DFT results

## tetragonal GaRh₂Hf in I4/mmm, tetragonal, nickel substitutional on rhodium, substituted fraction x = 1/16
PBEsol results
N(E) within ~0.4 eV of EF: 0.333 states/eV per atom

## monoclinic Al₄GaBP₆ in Cm, monoclinic
HSE06 results
ΔEf: -0.5 eV per atom